DFT results

When NaLiGaH2 (I4mm, no. 107) is calculated with PET-OMat-S (machine-learned potential), the bulk modulus B0 is 30 GPa.
When a (110)-oriented surface of trilithium arsenide (Fm-3m, no. 225) (6.5 Å film) is calculated with GGA-PBE, the IP is 4.1 eV.
When a sheet of CdPbO2 (P4mm) (1 layer) is calculated with rev-vdW-DF2 (remark: doubtful), the EA is 2.8 eV.
When a substitutional Fe impurity at the Si site (site 4 of 4) in TiSiC2 (P3m1, no. 156) (1 in 12) is calculated with r²SCAN, the total spin magnetic moment of the cell is 3.998 μB and the largest local magnetic moment (spin contribution) is 3.070 μB.